Computed values

| Formula | Symmetry | Case | Functional | Remark | Result |
|---|---|---|---|---|---|
| NaCl-type indium monotelluride | - | - | PBEsol | - | shear modulus 17 GPa; Young's modulus 45 GPa |
| LiCa2Ga3 | Cm | - | r²SCAN | - | magnetic moment 0.00 Bohr magnetons per atom |
| BGGS (BaGa2GeS6) | P1 | bands: hse06, direction: fastest, kelvin: 300, field: 100, length: 50, deformation: 0.5 | ensemble Monte Carlo (on r2SCAN's valleys corrected by HSE06, with an input set by hand) | with an input chosen by hand | drift velocity of electrons in an electric field of 100 kV/cm 0.35 10⁷ cm/s; mean electron energy ⟨E⟩ (F = 100 kV/cm) 0.055 eV; average electron velocity over the first 50 nm at 100 kV/cm 0.345 10⁷ cm/s; electron drift mobility in the field direction from Monte Carlo simulation 41 cm²/(V s) |
| MnFeSi | P-3m1 | - | r²SCAN | - | shear modulus 81 GPa; Young's modulus 203 GPa |